We ran RPBE//r²SCAN+rVV10 on the reaction ZrCl4 → ZrCl3* + Cl* (dissociative adsorption) on bare α-quartz SiO2(0001), closed by siloxane bridges (1.44 nm² cell) (remark: r2SCAN+rVV10 missed its lab check on barriers; may be largely strain) and found that its E_act (adsorbed reactants → TS) is 4.55 eV, its transition-state energy relative to the separated reactants is 4.80 eV and its overall Ea (max. rise from any state to a later state) is 4.85 eV.
When the reaction O-H* + (O)2HfCl2* → (O)3HfCl* + HCl (later ligand exchange; following O-H* + HfCl4 → O-HfCl3* + HCl and then O-H* + O-HfCl3* → (O)2HfCl2* + HCl; the grafted Hf is bonded to two O and one OH of the surface) on hydroxylated α-Al2O3(0001), with 15.3 bridging OH per nm² (1.37 nm² cell) is calculated with rev-vdW-DF2//r²SCAN+rVV10 (remark: r2SCAN+rVV10 missed its lab check on barriers; a lower path may exist; may be largely strain; the saddle may be that of another motion), the forward reaction barrier, Ea,fwd is 1.85 eV and the Eb,rev from an intermediate state is 0.09 eV.
We ran rev-vdW-DF2//r²SCAN+rVV10 on the etch step (*GeH)(*Si)2Si(OH) + HCl(g) → (*GeH)(*Si)2SiCl + H2O(g) (HCl replacing OH) on Si0.5Ge0.5(100) with each Si–Ge dimer capped by OH at Si and H at Ge, alternating sides along the row (reactant geometry at Si: r(Si–O) = 1.66, r(Si–Si) = 2.35 and 2.36, r(Si–Ge) = 2.47 Å, scissile bond 1.66 Å, A_cell = 1.22 nm²) (remark: r2SCAN+rVV10 missed its lab check on barriers; one random arrangement of the alloy) and found that its E_act (adsorbed reactants → TS) is 0.69 eV, its transition-state energy relative to the separated reactants is 0.24 eV and its transition-state energy relative to the adsorbed products is 0.88 eV.
When the reaction AsH* → As* + H* (decomposition of an adsorbed fragment; the group's H moves to a surface Ge atom that is three or more bonds from its site) bridging neighbouring atoms of two dimers in one row (Ge and Ge) on otherwise clean Ge(001)-2×1 (2.56 nm² cell) is calculated with rev-vdW-DF2//r²SCAN+rVV10 (remark: r2SCAN+rVV10 missed its lab check on barriers; a spin crossing wasn't calculated; its electronic state is in doubt; other bonds change too; the surface rearranged as it relaxed), the forward reaction barrier, Ea,fwd is 1.07 eV and the reverse barrier is 1.33 eV.
We ran rev-vdW-DF2//r²SCAN+rVV10 on the reaction O-Ga(NMe2)2* + H2O → O-Ga(NMe2)(OH)* + HNMe2 (co-reactant's ligand exchange; following O-H* + Ga(NMe2)3 → O-Ga(NMe2)2* + HNMe2; the grafted Ga is bonded to two O of the surface) on hydroxylated bixbyite In2O3(111), OH_br density = 3.4 nm⁻² (br = bridging) (1.78 nm² surface cell) (remark: r2SCAN+rVV10 missed its lab check on barriers; a higher saddle may lie on the way; the barrier may be largely the molecule's release from another site) and found that its barrier height referenced to the adsorbed state is 1.47 eV, its transition-state energy relative to the separated reactants is 0.38 eV and its barrier for the back reaction of the adsorbed products is 1.20 eV.
When the ligand transfer F* + NbCl5 → Cl* + NbFCl4, which hands Cl to a top Ga atom (originally bonded to 5 F) on GaF3(01-12) at its fivefold site (2.01 nm² cell) is calculated with rev-vdW-DF2//r²SCAN+rVV10 (remark: r2SCAN+rVV10 missed its lab check on barriers; a lower path may exist; no saddle was found; the ligand ends on another atom), the E(TS) − E(adsorbed state) is 0.98 eV.
We ran RPBE//r²SCAN+rVV10 on the etch step (*Br)(*SH)2ZnBr → the surface without it + ZnBr2(g) (ZnBr2 leaving; once the site has reacted with 2 HBr) on bare zinc-blende ZnS(110) (1.22 nm² cell) (remark: not checked against measurements; no saddle was found) and found that its ΔE‡ is 0.15 eV.
We ran HSE06-D3(BJ)//r²SCAN+rVV10 on the etch step (*N)3Si(OH) + H2O(g) → (*N)2Si(OH)2 + *NH (H2O breaking the Si-N back bond) on a-Si3N4 (NH2 areal density = 4.3 nm⁻², NH areal density = 4.3 nm⁻²) (attack on the 1.77 Å bond of the Si with pre-reaction bonds to O (1.65 Å) and N (1.74, 1.75, 1.77 Å), in a cell of 1.16 nm²) (remark: r2SCAN+rVV10 missed its lab check on barriers; a lower path may exist; its edge-sharing tetrahedra may be unusually reactive; one patch of a glass that a learned potential made; one site of one small amorphous model; the surface is metastable, as it has a lower form) and found that its E_act (adsorbed reactants → TS) is 2.33 eV, its transition-state energy relative to the separated reactants is 1.72 eV and its reverse barrier is 1.01 eV.
When the reaction PH2C(CH3)3(g) → PHC(CH3)3* + H* (dissociative adsorption; PHC(CH3)3 goes to the In atom and H to the As atom) at a threefold atom at the trench's edge and the dimer atom that it bears (bare In and bare As) on clean InAs(001)-(2×4)β2 (2.96 nm² surface cell) is calculated with rev-vdW-DF2//r²SCAN+rVV10 (remark: r2SCAN+rVV10 missed its lab check on barriers), the barrier height referenced to the adsorbed state is 1.23 eV, the transition-state energy relative to the separated reactants is 0.27 eV and the reverse barrier is 0.75 eV.
We ran r²SCAN+rVV10 on the reaction O-H* + ZnEt2 → O-ZnEt* + C2H6 (first ligand exchange) on OH/H-terminated GaAs(110), with one OH per surface Ga and one H per surface As (1.35 nm² surface cell) (remark: this method missed its lab check on barriers) and found that its barrier height referenced to the adsorbed state is 0.71 eV, its transition-state energy relative to the separated reactants is -0.16 eV, its barrier for the back reaction of the adsorbed products is 1.58 eV and its overall energy barrier including desorption (largest rise from any state to a later one) is 0.71 eV.
We ran rev-vdW-DF2//r²SCAN+rVV10 on the etch step CF4(g) → CF3 (on 3 Mo) + F (on 1 Mo) (CF4 breaking its C-F bond) on bare β-Mo2N(001) (1.44 nm² cell) (remark: not checked against measurements; its electronic state is in doubt; r2SCAN+rVV10's magnetism here may be an artefact; the surface is metastable, as it has a lower form) and found that its E(TS) − E(adsorbed state) is 0.85 eV, its transition-state energy relative to the separated reactants is 0.70 eV, its reverse barrier is 3.04 eV and its overall activation barrier (maximum energy increase from any state to a subsequent one) is 0.85 eV.
When the etch step (*Si)(*SiH)2SiI + HI(g) → (*Si)(*SiH)SiI2 + *SiH2 (HI breaking the Si-Si chain bond) on Si(110), with one H on each top Si atom (1.25 nm² cell) is calculated with r²SCAN+rVV10 (remark: this method missed its lab check on barriers; no saddle was found), the E_act (adsorbed reactants → TS) is 1.92 eV.
We ran rev-vdW-DF2 on r²SCAN+rVV10 geometries on the reaction Ga-O + H2O → Ga-OH + H-O of one molecule with one Ga-O bond in a-InGaZnO4 (scission of one typical 1.84 Å bond, first shell of attacked Ga: 4 O, of departing O: 2 Ga + 1 Zn, O-centered angles involving this bond 118° and 122°) (remark: barely checked against measurements; a learned potential made the glass; other bonds change too; probably about 0.2 eV too low, to judge by coupled cluster on molecules; the search is unsure in glasses with a metal; includes the molecule's move from another atom, where it may react more easily; the attacked bond doesn't fully break) and found that its barrier to reaction from the molecule's energetically most favourable state beside the bond is 0.18 eV.
When the reaction Cr(CO)6 → Cr(CO)5* + CO (neutral ligand's displacement) on hydroxylated m-HfO2(-111), OH_t = 2.3 nm⁻² and OH_br = 2.3 nm⁻² (t = terminal, br = bridging) (1.31 nm² surface cell) is calculated with r²SCAN+rVV10 (remark: not checked against measurements; a more strongly bound state lies off this path; the barrier may be largely the molecule's release from another site), the barrier height referenced to the adsorbed state is 1.58 eV and the overall energy barrier including desorption (largest rise from any state to a later one) is 1.58 eV.
When the etch step *YF3 + *O + HF(g) + HF(g) → *YF3-F + *O-H + HF(g) (HF splitting its H-F bond over YF3 and O, with a second HF as the proton's relay) on fluorinated bixbyite-phase Y2O3(111), surface F density 9.3 nm⁻² (1.94 nm² surface cell) is calculated with r²SCAN+rVV10 (remark: not checked against measurements; the surface has many forms, and lower ones may exist), the E_act (adsorbed reactants → TS) is 0.88 eV, the transition-state energy relative to the separated reactants is -0.63 eV and the transition-state energy relative to the adsorbed products is 0.60 eV.
When the ligand transfer F* + NbCl5 → Cl* + NbFCl4, which hands Cl to a top Zn atom (originally bonded to 5 F) on (110) facet of ZnF2 (1.65 nm² surface cell) is calculated with RPBE//r²SCAN+rVV10 (remark: r2SCAN+rVV10 missed its lab check on barriers; a higher saddle may lie on the way; a lower path may exist; the saddle may be that of another motion), the E(TS) − E(adsorbed state) is 0.43 eV, the transition-state energy relative to the separated reactants is 0.46 eV and the ETS − E_products(ads) is 0.33 eV.
We ran rev-vdW-DF2//r²SCAN+rVV10 on the etch step *SnF + *O + HF(g) + H2O(g) → *SnF-F + *O-H + H2O(g), where F is shared with Sn and Sn (HF splitting its H-F bond over SnF and O, with H2O as the proton's relay) on fluorinated rutile SnO2(110), with 4.7 terminal F and 4.7 bridging F per nm² (1.29 nm² cell) (remark: not checked against measurements; a barrierless path may exist; a higher saddle may lie on the way; sensitive to the slab's thickness; the products lie above the transition state; the saddle covers only a later part of the step) and found that its Ea from the initial state of the path is 0.17 eV and its transition-state energy relative to the separated reactants is -0.88 eV.
When the reaction Al-O + NH3 → Al-NH2 + H-O of one molecule with one Al-O bond in a-Al2SiO5 (for cleavage of one 1.7 Å bond selected for a low transition-state energy, where the attacked Al has 4 O neighbors and the departing O has 2 Al neighbors, with an Al–O–Al angle of 126°) is calculated with r²SCAN on r²SCAN+rVV10 geometries (remark: barely checked against measurements; a learned potential made the glass; other bonds change too; probably about 0.2 eV too low, to judge by coupled cluster on molecules; the search is unsure in glasses with a metal; includes the molecule's move from another atom, where it may react more easily; the attacked bond doesn't fully break), the barrier to reaction from the molecule's energetically most favourable state beside the bond is 0.75 eV.
When the etch step (*Cl)(*PCl)GaCl2 → the surface without it + GaCl3(g) (GaCl3 leaving; once the site has reacted with 3 Cl2) on clean (110) surface of GaP (1.25 nm² surface cell) is calculated with rev-vdW-DF2//r²SCAN+rVV10 (remark: not checked against measurements; no saddle was found), the ΔE‡ is 1.03 eV and the overall barrier including desorption (largest rise from any state to a later one) is 1.03 eV.
We ran rev-vdW-DF2 on r²SCAN+rVV10 geometries on the reaction Nb-O + CH3OH → Nb-OCH3 + H-O of one molecule with one Nb-O bond in a-Nb2O5 (for one representative 1.83 Å Nb–O bond, attacked Nb coordinated by 5 O, leaving O by 2 Nb, Nb–O–Nb angle 136°) (remark: barely checked against measurements; a learned potential made the glass; other bonds change too; probably about 0.2 eV too low, to judge by coupled cluster on molecules; the search is unsure in glasses with a metal; includes the molecule's move from another atom, where it may react more easily; the attacked bond doesn't fully break; the search may have missed a lower form) and found that its barrier to reaction from the molecule's energetically most favourable state beside the bond is 0.98 eV.
When the etch step O3(g) → O (on 1 Ti) + O2 (on 2 Ti) (O3 breaking its O-O bond) on clean (100) surface of TiN (1.16 nm² surface cell) is calculated with RPBE//r²SCAN+rVV10 (remark: not checked against measurements), the E(TS) − E(adsorbed state) is -0.02 eV, the transition-state energy relative to the separated reactants is -3.67 eV and the reverse barrier is 2.82 eV.
When the reaction H2O(g) + H* → OH* + H2(g) (exchange with a surface group; the molecule's H atom bonds to the surface group's H atom, and the rest of the molecule stays on the surface) at a surface Al atom on otherwise pristine AlN(11-20) surface (1.07 nm² supercell) is calculated with r²SCAN+rVV10 (remark: not checked against measurements; a lower path may exist; the saddle may be that of another motion), the E_act (adsorbed reactants → TS) is 1.40 eV, the transition-state energy relative to the separated reactants is -0.75 eV, the transition-state energy relative to the adsorbed products is 0.20 eV and the overall energy barrier including desorption (largest rise from any state to a subsequent one) is 1.48 eV.
We ran RPBE//r²SCAN+rVV10 on the reaction MoCl5 → MoCl4* + Cl* (dissociative adsorption) on bare Pd(111) facet (1.05 nm² surface cell) (remark: r2SCAN+rVV10 missed its lab check on barriers; its electronic state is in doubt) and found that its barrier height referenced to the adsorbed state is 0.12 eV, its transition-state energy relative to the separated reactants is -0.82 eV and its reverse barrier is 0.19 eV.
We ran r²SCAN+rVV10 on the ligand transfer F* + B(CH3)3 → CH3* + BF(CH3)2, which hands CH3 to the added Al atom (originally bonded to 5 F) on alpha-AlF3 (01-12) slab with one surplus AlF3 formula unit on the surface (1.92 nm² surface cell) (remark: this method missed its lab check on barriers; a higher saddle may lie on the way; the saddle covers only a later part of the step) and found that its E(TS) − E(adsorbed state) is 1.40 eV, its transition-state energy relative to the separated reactants is 0.67 eV and its overall barrier including desorption (largest rise from any state to a later one) is 1.40 eV.
When the reaction Si-C + HBr → Si-Br + H-C of one molecule with one Si-C bond in Si42C10O64 model of amorphous silicon oxycarbide containing 9 at.% carbon and no hydrogen (at the bond site of the lowest-energy saddle point identified) is calculated with PBE0-D3(BJ) on r²SCAN+rVV10 geometries (remark: barely checked against measurements; the glass is a bond-switching model; probably about 0.2 eV too low, to judge by coupled cluster on molecules; the molecule may have easier ways to react), the barrier to reaction from the molecule's energetically most favourable state beside the bond is 1.39 eV.
When the reaction O-Sn(NMe2)3* + H2O → O-Sn(NMe2)2(OH)* + HNMe2 (co-reactant's ligand exchange; following O-H* + Sn(NMe2)4 → O-Sn(NMe2)3* + HNMe2; the grafted Sn is bonded to one O and one OH of the surface) on hydroxylated wurtzite ZnO(0001), with 5.6 bridging OH per nm² (1.08 nm² cell) is calculated with r²SCAN+rVV10 (remark: this method missed its lab check on barriers; a higher saddle may lie on the way; the barrier may be largely the molecule's release from another site; the polar slab has an unscreened field), the barrier height referenced to the adsorbed state is 1.21 eV, the transition-state energy relative to the separated reactants is -0.08 eV and the barrier for the back reaction of the adsorbed products is 1.18 eV.
We ran HSE06-D3(BJ)//r²SCAN+rVV10 with a ωB97M-V cluster correction on the reaction SiHCl3(g) → SiHCl2* + Cl* (dissociative adsorption; SiHCl2 goes to the Ge atom and Cl to the Sn atom) at neighbouring atoms of two dimers in one row (bare Ge and bare Sn) on otherwise H-passivated Ge(001)-2×1 surface (2.56 nm² surface cell) (remark: r2SCAN+rVV10 missed its lab check on barriers) and found that its barrier height referenced to the adsorbed state is 0.53 eV, its transition-state energy relative to the separated reactants is -0.13 eV, its reverse barrier is 1.71 eV and its effective energy barrier (largest climb from any state to any later state on the path) is 0.53 eV.
We ran RPBE//r²SCAN+rVV10 on the ligand transfer Cl* + H(Me2amd) → Me2amd* + HCl (Me2amd = N,N'-dimethylacetamidinate), which hands Me2amd to a top La atom (originally bonded to 8 Cl) on (10-10) facet of LaCl3 (1.96 nm² surface cell) (remark: r2SCAN+rVV10 missed its lab check on barriers; a lower path may exist) and found that its E(TS) − E(adsorbed state) is 1.66 eV, its transition-state energy relative to the separated reactants is 1.35 eV, its ETS − E_products(ads) is 0.12 eV and its overall barrier including desorption (largest rise from any state to a later one) is 1.66 eV.
When the reaction Si-O + H2 → Si-H + H-O of one molecule with one Si-O bond in amorphous ZrSiO4 (at one 1.67 Å bond picked as typical, with the attacked Si bonded to 4 O, and the leaving O to 1 Si and 2 Zr at angles of 126° and 129° to the bond) is calculated with r²SCAN on r²SCAN+rVV10 geometries (remark: barely checked against measurements; a learned potential made the glass; probably about 0.2 eV too low, to judge by coupled cluster on molecules; the search is unsure in glasses with a metal; includes the molecule's move from another atom, where it may react more easily), the barrier to reaction from the molecule's energetically most favourable state beside the bond is 2.33 eV.
When the reaction Hf-O + NH3 → Hf-NH2 + H-O of one molecule with one Hf-O bond in amorphous HfAl2O5 (at one 2.12 Å bond picked as typical, with the attacked Hf bonded to 6 O, and the leaving O to 2 Al and 1 Hf at angles of 117° and 132° to the bond) is calculated with r²SCAN on r²SCAN+rVV10 geometries (remark: barely checked against measurements; a learned potential made the glass; other bonds change too; probably about 0.2 eV too low, to judge by coupled cluster on molecules; the search is unsure in glasses with a metal; includes the molecule's move from another atom, where it may react more easily; the attacked bond doesn't fully break), the barrier to reaction from the molecule's energetically most favourable state beside the bond is 2.07 eV.
We ran RPBE//r²SCAN+rVV10 on the reaction NH3(g) → NH2* + H* (dissociative adsorption; NH2 goes to the Sc atom and H to the N atom) at two bonded surface atoms (bare Sc and bare N) on clean GaN (10-10) facet (1.32 nm² surface cell) (remark: r2SCAN+rVV10 missed its lab check on barriers) and found that its barrier height referenced to the adsorbed state is 0.74 eV, its transition-state energy relative to the separated reactants is -0.36 eV and its reverse barrier is 0.97 eV.
When the ligand transfer F* + SOCl2 → Cl* + SOFCl, which hands Cl to a top Al atom (originally bonded to 4 F and 2 O) on amorphous AlOF (1.39 nm² surface cell) is calculated with HSE06-D3(BJ)//r²SCAN+rVV10 (remark: r2SCAN+rVV10 missed its lab check on barriers; a higher saddle may lie on the way; a lower path may exist; one site of one small amorphous model; the barrier may be largely the molecule's release from another site; the starting site has a lower form), the E(TS) − E(adsorbed state) is 1.61 eV, the transition-state energy relative to the separated reactants is 0.60 eV and the ETS − E_products(ads) is 0.04 eV.